When the (001) orthorhombic Ta8Pt surface [Fmmm, #69] (thickness t = 6.8 Å) is calculated with HSE03, the computed band gap is 0.00 eV.

We ran LDA on a neutral antimony vacancy (next to 1 Al and 3 In) in trigonal InAl2As2Sb [P3m1, #156] (48-atom supercell, referenced to the pure elements) (remark: doubtful: it includes the strain energy of another functional's geometry) and found that its formation energy is 1.09 eV.

When the (110) tetragonal Nb5Ir4Pd surface [P4/mmm, #123] (thickness t = 6.0 Å) is calculated with r²SCAN, the specific surface energy is 2.62 J m-2.

When a mercury-on-zinc substitution in cubic Nb3Zn [Pm-3n, #223] (1/8 substitution) is calculated with SOGGA, the substitution energy E_sub is 0.10 eV.

We ran LDA on the (010) monoclinic MgIrP surface [P2_1/c, #14] (thickness t = 5.2 Å) and found that its D(E) averaged from about 0.2 eV below to about 0.2 eV above EF is 0.574 states/eV per atom.

When a neutral Y vacancy in a sheet of Y2GeCl2 (45-atom cell) is calculated with LDA, the computed E_LUMO − E_HOMO is 0.000 eV.

We ran r2SCAN+SOC on a neutral Rh-on-Ge antisite in YRhAl4Ge2 [R-3m] (32-atom cell) and found that its D(E) averaged from about 0.4 eV below to about 0.4 eV above EF is 0.293 states/eV per atom.

We ran HSE on a neutral native germanium interstitial in orthorhombic WPt2Ge3 [Pmc2_1, #26] (24 atoms per supercell) and found that its D(E) averaged from about 0.4 eV below to about 0.4 eV above EF is 0.240 states/eV per atom.

We ran HSE on the (001) monoclinic VNbO4 surface [P2/c, #13] (thickness t = 10.0 Å) and found that its conduction band minimum below the vacuum level is 3.78 eV.

We ran r2SCAN+rVV10 on a neutral native barium interstitial in tetragonal Ba3NiN2O [P4/mmm, #123] (28-atom supercell, referenced to the pure elements) and found that its formation energy is 3.44 eV.

When SrInAlTe4 [P4/nbm] is calculated with r²SCAN, the formation energy from the elements is -0.97 eV/atom.

We ran SevenNet-l3i5 (machine-learned potential) on a nitrogen-on-oxygen substitution (site 1 of 7) in monoclinic ThTa2O7 [C2/m, #12] (1/28 substitution) and found that its substitution energy E_sub is 4.31 eV.

We ran vdW-DF3-opt1 on tetragonal In2PbF4 [I4/mmm, #139] and found that its electron effective mass m* is 0.31 m0.

We ran optB88-vdW on Bi substituting for Pd in PdSnF6 [P-31c] (1 in 6) and found that its D(E) averaged from about 0.4 eV below to about 0.4 eV above EF is 0.492 states/eV per atom.

We ran GGA-PBEsol on a neutral zinc vacancy (site 3 of 4) in monoclinic ordered Cd0.2Zn0.8Se0.4Te0.6 [Cm, #8] (30 atoms per supercell) and found that its mean outward displacement of first-shell atoms from the defect site is -0.225 Å and its maximum atomic displacement in the host lattice is 0.248 Å.

When a lead-on-silver substitution in monoclinic Pt2AgB [P2_1/m, #11] (1/8 substitution) is calculated with r2SCAN+rVV10+SOC, the D(E) averaged from about 0.4 eV below to about 0.4 eV above EF is 0.278 states/eV per atom.

When monoclinic ordered Ge1.5Si1.5N4 [Cc, #9] is calculated with revPBE0, the computed band gap is 5.62 eV.

We ran MACE-MPA-0 (machine-learned potential) on Ta5MoIr6 [Pm] and found that its K0 is 278 GPa.

When orthorhombic CaCoO2 [Cmmm, #65] is calculated with r²SCAN, the volume per atom is 12.2 A^3/atom.

We ran r²SCAN on tetragonal ordered SrHf0.5Zr0.5O3 [I4/m, #87] (remark: doubtful) and found that its directional harmonic mean hole mass ⟨1/mh*⟩⁻¹ is 2.281 m0.

We ran GGA-PBEsol on tetragonal YNb2Pd9 [P4/mmm, #123] and found that its D(E) averaged from about 0.4 eV below to about 0.4 eV above EF is 0.885 states/eV per atom.

We ran r²SCAN on an arsenic-on-selenium substitution (site 2 of 3) in monoclinic TiMo3S5Se3 [Cm, #8] (1/6 substitution) (remark: doubtful: it includes the strain energy of another functional's geometry) and found that its substitution energy E_sub is 1.58 eV.

When Ca3Bi3As2PSe2S [P1] is calculated with MACE-MPA-0 (machine-learned potential), the GH is 28.96 GPa, the Young's modulus (Voigt–Reuss–Hill average) is 72.43 GPa, the ω_max(Γ) of the simulation cell is 220.9 1/cm, the energy of mixing ΔE_mix (reference states: Ca3Bi3As2PS3 and Ca3Bi3As2PSe3, both in space group Cm) is -1.177 meV per atom, the Poisson's ratio from the Hill-averaged bulk and shear moduli is 0.251 and the polycrystalline longitudinal sound velocity is 3.891 km/s.

When orthorhombic ZnSiPAs [I2_12_12_1, #24] is calculated with HSE12, the computed largest spacing between adjacent energy levels near the Fermi level is 2.045 eV and the computed E_LUMO − E_HOMO is 2.045 eV.

When the (11-20) surface of YScAu2Ga2 [P-3m1] (4.4 Å film) is calculated with r²SCAN, the computed band gap is 0.00 eV.

We ran r²SCAN on monoclinic In3Ga4P2As5 [Cm, #8] and found that its electron effective mass m* is 0.05 m0.

We ran r²SCAN on monoclinic ordered In0.375Al0.625P0.125As0.875 [Cm, #8] and found that its unit-cell parameter a is 7.109 Å, its b-axis lattice constant is 4.105 Å and its cell length c is 27.03 Å.

We ran HSE on the (110) cubic MnIrCoAl surface [F-43m, #216] (thickness t = 10.3 Å) and found that its net magnetic moment μ is 1.34 μ_B/atom.

When a scandium-on-hafnium substitution in tetragonal HfPd2Ag [P4/mmm, #123] (1/8 substitution) is calculated with r²SCAN, the unit-cell parameter a is 3.406 Å, the cell length c is 5.810 Å, the ⟨dNN⟩ (dopant site, 10-fold coordination) is 2.841 Å and the relative variation of the volume per atom is -0.063 %.

When rhombohedral BaMgCu2 [R-3m, #166] is calculated with GGA-PBEsol, the θD^el is 207.6 K.

When tetragonal Co8FeRu5Ni2 [I-42m, #121] is calculated with HSE, the computed band gap is 0.00 eV.

When monoclinic NbFeS5 [P2_1/m, #11] is calculated with HSEsol (remark: doubtful: the cell's symmetry or starting geometry may have kept it from a lower structure), the largest on-site spin moment is 1.456 μB.